DFT results

## 3C-SiC in F-43m, Nb on C's site, charge +3, Nb relaxed off the site, like an interstitial beside a vacancy
r2SCAN + T-matrix results
remark: not checked against measurements; the defect's scattering is probably a little low; a weak resonance can come from the cell's size
phonon-scattering resonance frequency f_res: 4.6 THz

## Si4O5N2 film on the Si(001) substrate, O atom (bonded to 3 Si at 1.77 to 1.80 Å; 0.2 Å from the defect's centre; 3.6 Å into the amorphous Si4O5N2 from the interface) at an N vacancy (charge +1; 3.7 Å into the amorphous Si4O5N2 from the interface) in a stack
hybrid DFT (HSE06) results
remark: one small model of the interface; atoms move off their sites
ground-state intrinsic atomic orbital (IAO) charge on the oxygen atom: -0.82 e

## interstitial H near the interface of amorphous HfO2 on amorphous InGa3Zn2O8, 0.9 Å into the amorphous InGa3Zn2O8 from interface 1, bonded to 1 O at charge +1, bonded to 1 O at charge -1
hybrid DFT (HSE06) results
remark: one site in one model; one charge is only metastable; includes a wider rearrangement of the stack; the H stays a proton, with its electrons on the stack's own atoms; this method missed its lab check
trap energy ET − EV for the +1/-1 transition, with respect to the a-HfO2 valence band: 3.42 eV
conduction band minimum of amorphous HfO2 minus the (+1/-1) charge transition level: 2.13 eV

## gas-phase reaction Re(CF3)(CO)5 → Re(CF3)(CO)4 + CO
CCSD(T)//PBE0-D3(BJ) results
remark: not checked against measurements
reaction enthalpy for bond cleavage at 298 K: 167.6 kJ mol⁻¹

## ZnInGaO4 in R3m, nitrogen replacing oxygen, ordered configuration, O site (3 Ga, 1 Zn neighbors), charge state q = 0, 1 unpaired e⁻
r2SCAN + T-matrix results
remark: not checked against measurements; leaves out scattering by the defect's spin or reorientation; the real, disordered material conducts heat much less well
phonon-scattering resonance frequency f_res: 2.5 THz

## tetragonal (P42/nmc) HfO2 doped with 12.5 cation% Ce clustered on neighboring cation sites, Hf28Ce4O64 supercell, zero stress
hybrid DFT (HSE06) results
remark: not checked against measurements; the tetragonal cell is distorted, and is tetragonal only on average; the cell is held, and may deform if free
orientationally averaged ε∞: 4.55

## interstitial H in amorphous Ga-Zn oxide (Ga:Zn = 1:5), 150-atom sample no. 7
HISS + transition-state theory with r2SCAN prefactors results
remark: a learned potential made the glass; the activation energy is too high, to judge by measurements
log10 defect diffusivity (cm²/s), 300 °C, EF at conduction band minimum, trapping at q = -1: -14.3
log10 defect diffusivity (cm²/s), 400 °C, EF at conduction band minimum, trapping at q = -1: -12.3

## amorphous HfO2 with 6.7 OH/nm², reaction [CH3O3S]* + HfCp(NMe2)3 → NMe2* + [CH3O3S]Hf(C5H5)(NMe2)2* (HfCp(NMe2)3 = (cyclopentadienyl)tris(dimethylamido)hafnium) at a full inhibitor layer of methanesulfonic acid (bound by MeSO3H + OH* → CH3SO3* + H2O; 4.2 per nm²), less one molecule per cell,, in-plane cell area 1.19 nm², pressure of the gas 10 Pa
transition-state theory on optB88-vdW//r2SCAN+rVV10 results
remark: not checked against measurements; from a constrained structure, not a true saddle; one patch of a glass that a learned potential made; the product can fall back, so it assumes a further step that takes 1 s; the reference layer relaxed to a lower form; with estimated vibrations
log10 of the site-normalized net reaction rate in s⁻¹ at 150 °C, with competing channels neglected: -16.2
log10 of the site-normalized net reaction rate in s⁻¹ at 250 °C, with competing channels neglected: -14.5
log10 of the site-normalized net reaction rate in s⁻¹ at 350 °C, with competing channels neglected: -14.8

## β-Si3N4, carbon replacing silicon, q = -2, C displaced from the lattice site, without electron-phonon scattering, isotropic average
PBEsol (partly with r2SCAN force constants) + T-matrix and Boltzmann transport results
remark: the same calculation in r2SCAN missed its lab check on dopants that give free carriers; the defect's scattering is probably a little low; this method makes the pure crystal's conductivity far too high
lattice thermal conductivity at room temperature for a defect concentration of 1 × 10¹⁷ cm⁻³: 163 W m-1 K-1
kL (300 K, defect conc. 1e18 cm⁻³): 161 W m-1 K-1
lattice thermal conductivity (LTC) with 1 × 10^19 defects/cm^3 at room temperature: 146 W m-1 K-1
κ_latt(300 K) at a defect concentration of 1×10²⁰ cm⁻³: 91.3 W m-1 K-1
κL at room temperature with 1 × 10²¹ defects/cm³: 37.6 W m-1 K-1

## dried amorphous SiO2, with strained, exposed Si and 1.4 free OH per nm², C atom (in C5H9O2; bonded to 3 H and C; one of 3 alike) of reacted tBuCOOH (split into C5H9O2 (on Si) and H (on O)), coverage 0.69 per nm²
PBEsol ΔSCF on r2SCAN+rVV10 geometries results
remark: its lab check passed, but had no case like this; one small patch, and a learned potential made the glass; the surface is metastable, as it has a lower form; other products may be lower
binding energy Eb of the carbon 1s level with respect to the vacuum level of the surface without adsorbates (calibrated to one measured line): 290.70 eV

## A-La2O3, tin replacing lanthanum, charge -1, atom: Sn with 4 O at 2.19 to 2.30 Å, part of the defect
DFT (r2SCAN) results
ground-state Bader charge of Sn: 1.35 e

## As substituting for Si at the Σ11 (113)[1-10] symmetric tilt grain boundary in fluorite CoSi2, one solute atom per 0.94 nm²
DFT-PBEsol results
remark: not checked against measurements
min E_seg vs. substitutional solute in bulk CoSi2 (E_seg < 0: segregation favored): -0.17 eV

## the reaction Ti(NH)I2* → TiI2* + NH* on N/Ti-terminated TiN(100)
optB88-vdW//rev-vdW-DF2 results
remark: this method puts whole depositions too far uphill
surface reaction energy ΔE, each adsorbate in its own cell: 2.01 eV

## thermally activated (plasma-free) ALD of WSi2 on tetragonal WSi2(112) with Si termination, exposures in the order WBr5, SiCl4, H2, doses: 10 Pa for 2 s then 100 Pa for 10 s then 100 Pa for 10 s, with 5 s purges
a mean-field microkinetic model on RPBE//rev-vdW-DF2 (worse than guessing on published processes) results
remark: this model missed its lab check; growth from the precursor alone may be false; some by-products' volatility is assumed; saturation is unsure, as dense layers rebuild the surface; no growth of WSi2; that may be false, as this functional puts deposition too far uphill; not yet steady
net per-cycle Si growth at 100 °C: -0.10 atoms/nm²
net per-cycle W growth at 100 °C: 0.00 atoms/nm²

## Si, substitutional chlorine impurity
r2SCAN with HSE06 band edges results
ZPL for capture of a valence-band hole (initial charge state 0): 0.80 eV

## dissociative (e,2e) reaction of gas-phase PH2I leading to neutral PHI and the H⁺ ion
r2SCAN-D4//ωB97X-D3(BJ) results
remark: not checked against measurements
0 K thermochemical threshold energy: 16.71 eV

## clean Ge(100)-p(2×2) with buckled dimers, surface Ge atom (bonded to 3 Ge, and to N of the adsorbate; 0.7 Å below the adsorbate-free surface's top heavy atom) beside intact adsorbed aniline, adsorbed at an areal density of 0.78/nm²
r2SCAN on r2SCAN+rVV10 geometries results
ground-state Bader charge of Ge: 0.22 e
QTAIM charge of Ge in the presence of the core hole, including the hole's charge: 0.01 e

## InP, oxygen replacing phosphorus complexed with an indium-site vacancy, ground-state structure at each charge state q
DD-r2SCAN results
relaxation volume in charge state -2 with the Fermi level at the valence band maximum: -32.8 Å³
trace of the relaxation volume tensor for q = -2, EF at the CBM: -60.8 Å³
∂E^f/∂ε_biax, (001) plane, tensile ε > 0, q = -2, EF = VBM: 132 meV/%
dE_f/dε for uniaxial stress ∥ [110] (ε > 0 in tension, q = -2, EF = E_VBM, min. over orientations): 43 meV/%
strain coefficient of the formation energy (tension positive) for uniaxial loading along [110] with free lateral relaxation, most positive over orientations, charge -2, Fermi level at EV: 88 meV/%

## gaseous SnF4⁺, doublet, cation of: tin tetrafluoride
ωB97X-D3(BJ) results
shortest Sn–F bond length (central atom to ligand): 1.837 angstrom
longest Sn(center)–F(ligand) distance: 1.974 angstrom
smallest F–Sn–F bond angle: 61 degrees
θ_max(F–Sn–F): 125 degrees

## Nb(CH3NCH2)(N(CH3)2) adsorbed on Si-terminated NbSi2(10-12)
RPBE//rev-vdW-DF2 results
remark: the same calculation in rev-vdW-DF2 missed its lab check
formation energy ΔEf with respect to solid niobium and gaseous CH4, NH3 and H2: 3.80 eV

## Si2N2O in Cmc2_1, oxygen-site vacancy, ground-state structure at each charge state q
hybrid DFT (HSE06) results
remark: the supercell may bias an open shell's anisotropy; not checked against measurements
ΔE_form at ε_vol = -1.5% (hydrostatic), q = -1, EF at VBM: -70 meV
ΔE_form at ε_vol = +1.5% (hydrostatic), q = -1, EF at VBM: 77 meV
change in defect formation energy at -2% biaxial strain in the (001) plane for charge state -1, with the Fermi level at the VBM: -288 meV
formation energy relative to the unstrained crystal at -1% strain under [100] uniaxial stress, charge -1, Fermi energy at the valence band edge: -141 meV
formation energy relative to the unstrained crystal at +1% strain under [100] uniaxial stress, charge -1, Fermi energy at the valence band edge: 115 meV

## Ce-substituted Pca2₁ Hf0.5Zr0.5O2, 12.5% of cation sites, film orientation (111), +2% biaxial strain, Hf14Zr14Ce4O64 simulation cell, one quasi-random structure
r2SCAN+rVV10 results
mass density: 7.878 g/cm³
effective IR-active phonon frequency: 271 cm^-1

## surface step CCHCHCHCHC* + O* → CCHCHCCHC* + OH* on the (10-11) face of ruthenium
r2SCAN+rVV10//rev-vdW-DF2 results
remark: the same calculation in rev-vdW-DF2 missed its lab check
energy barrier measured from the isolated adsorbed reactants: 1.46 eV

## Pca2₁ Hf0.5Zr0.5O2, film orientation (101), +3% biaxial strain, Hf16Zr16O64 simulation cell, one quasi-random structure
DFT (r2SCAN) results
remark: not checked against measurements
average clamped static dielectric constant: 31.1
εzz^S (static, z along the film normal): 29.0
orientationally averaged ε∞: 4.85
static dielectric constant along the long a axis at fixed strain: 20.9
b-axis static k value at fixed strain: 33.3
ε33^S (static, polar axis c): 39.2